Simulation summary

[PET-MAD-S 1.6 (machine-learned potential)] ordered In₀.₄Al₀.₆Sb in R3m: volume per atom = 31.6 A^3/atom
[optB86b-vdW] Sn₂ZrS₂Se₄ in C2/m (remark: doubtful: it includes the strain energy of another functional's geometry): E_f = -0.72 eV/atom
[r2SCAN meta-GGA] MoWCdSrO₈ in I4̄: E_f = -2.40 eV/atom
[GGA-PBEsol] Pd₂ScZn₂ in C2/m: density of states within about 0.2 eV of the Fermi energy = 0.408 states/eV per atom
[GGA-PBEsol] MgZnSn in F-43m: bulk elastic modulus = 55 GPa
[r2SCAN meta-GGA] RbScO₂ in R3̄m: strong optical absorption onset E_onset at 10 μm⁻¹ = 4.777 eV, 589 nm reflectivity = 11.17 %, refractive index at 589 nm = 2.004, absorption index k at 589 nm = 0.000, refractive index at 193 nm = 2.096, absorption index k at 193 nm = 0.551
[r²SCAN+D3(BJ)] H₄SnP₂F₂ in C2/m, under biaxial strain of -1% in the (001) plane: volume per atom = 14.2 A^3/atom
[vdW-DF-C09] TlAuI₂Br₂ in C2/c: highest Γ-point phonon frequency of the simulation cell = 210.4 1/cm
[GGA-PBEsol] wolframite-type indium orthovanadate, (100)-plane biaxial strain: +1.5%, cell clamped out of plane: computed band gap = 1.60 eV
[PET-OMat-S (machine-learned potential)] ZnMgSi₂As₄ in I4̄ (remark: without LO-TO splitting): maximum zone-center phonon frequency (no LO-TO splitting) = 378 1/cm
[HSEsol] W2IrCo in P4/mmm: bulk elastic modulus = 359 GPa
[r2SCAN meta-GGA] RuOsSe₄ in P2₁/c: E_f = -0.40 eV/atom
[HSE06 hybrid DFT] Al₅InN₄As₂ in R3: computed lowest direct bandgap = 2.361 eV
[GGA-PBEsol] TlCsO₂ in R3m (remark: doubtful): mean clamped-ion dielectric constant = 5.614, direction-averaged lattice contribution to the thermal conductivity at 300 K = 3.490 W/mK, lattice thermal conductivity perpendicular to the c axis at 300 K = 4.022 W/mK, lattice thermal conductivity in the c direction at 300 K = 2.426 W/mK, orientation-averaged phonon thermal conductivity at 300 K for isotopically pure material = 3.491 W/mK, directionally averaged long-wavelength refractive index = 2.369
[r²SCAN+SOC] half-Heusler PdMgSb: volume per atom = 20.8 A^3/atom
[r2SCAN meta-GGA] ordered Si₀.₅Ge₀.₅ in P6₃mc: volume per atom = 21.3 A^3/atom